At the r²SCAN level, a sheet of Y2Te2S shows an IP of 6.0 eV.

At the GGA-PBEsol level, a sheet of Hf2S2SeTe (+2.4% biaxial strain in its plane) shows an IP of 5.0 eV.

According to HSE06@PBE, a 2D slab of NbWReS6 (biaxial in-plane strain ε = +1.2%) has an IP of 5.9 eV.

At the HSE level, a 2D slab of titanium(IV) sulfide (at the lattice parameters of TiSe2) shows an IP of 6.6 eV.

According to PBEsol+D3, a 2D slab of Bi4SeTe5 (uniaxial strain of +2% parallel to the shortest primitive vector) (remark: doubtful) has an IP of 5.7 eV.

According to DFT-LDA, a sheet of WMoO6 (remark: doubtful) has an IP of 8.9 eV.

According to PBE0@PBE, a 2D slab of BiSbTe3 (remark: doubtful) has an IP of 5.6 eV.

At the GGA-PBE level, a 2D slab of GeSb2S4 (remark: doubtful) shows an IP of 6.0 eV.

According to GGA-PBE, a 2D slab of BiSb5Te9 (uniaxial strain of +2% parallel to the shortest primitive vector) has an IP of 5.1 eV.

According to HSEsol, a 2D slab of GeSb2Se4 (remark: doubtful) has an IP of 5.1 eV.

According to r²SCAN, a 2D slab of GeBi2Te4 (uniaxially strained by +2% along a shortest lattice vector, transverse dimensions unchanged) (remark: doubtful) has an IP of 4.8 eV.

According to RPBE, a sheet of HfSeTe has an IP of 4.7 eV.

According to HSE06@PBE, a 2D slab of In2Ga2SSe3 (biaxial in-plane strain ε = +4.8%) (remark: doubtful) has an IP of 6.2 eV.

According to PBEsol+SOC, a sheet of Sb4SeTe5 (+2% biaxial strain in its plane) has an IP of 5.1 eV.

At the GGA-PBE level, a 2D slab of germanium monotelluride shows an IP of 4.3 eV.

At the GGA-PBEsol level, a 2D slab of zirconium nitride chloride shows an IP of 6.5 eV.

According to optB88-vdW, a 2D slab of zirconium diselenide (at the lattice parameters of ZrS2) has an IP of 5.5 eV.

According to PBEsol+D3(BJ), a 2D slab of silver(I) bromide (at the lattice parameters of AgI) has an IP of 6.3 eV.

According to GGA-PBE, a 2D slab of InGaO2 (remark: doubtful) has an IP of 7.3 eV.

According to GGA-PBE, a 2D slab of HfSTe has an IP of 5.3 eV.

According to rSCAN, a 2D slab of GeBi2SeTe3 (remark: doubtful) has an IP of 5.3 eV.

At the GGA-PBEsol level, a 2D slab of InSbTe3 (remark: doubtful) shows an IP of 4.8 eV.

At the r2SCAN+rVV10 level, a sheet of ZnCl2 (on the lattice of NiCl2) shows an IP of 8.0 eV.

At the GGA-PBE level, a 2D slab of molybdenum diselenide (at the lattice parameters of MoS2) shows an IP of 5.1 eV.

According to GGA-PBEsol, a 2D slab of Ga2SeS (biaxial in-plane strain ε = -1%) (remark: doubtful) has an IP of 6.2 eV.

According to GGA-PBE, a 2D slab of GeSnSe4 has an IP of 5.9 eV.

According to PW91, a 2D slab of gallium(II) sulfide has an IP of 6.3 eV.

At the GGA-PBE level, a 2D slab of WMoS4 (biaxial in-plane strain ε = +1.5%) shows an IP of 5.7 eV.

At the GGA-PBE level, a 2D slab of germanium monosulfide shows an IP of 4.5 eV.

At the PBE+D3(BJ) level, a 2D slab of bismuth triselenide shows an IP of 5.9 eV.

According to GGA-PBE, a 2D slab of Al2InGaTeSe3 (biaxial in-plane strain ε = +1%) (remark: doubtful) has an IP of 5.9 eV.

According to DFT-LDA, a 2D slab of Zr2SnPtSe8 (uniaxial strain of +0.8% parallel to the shortest primitive vector) has an IP of 5.6 eV.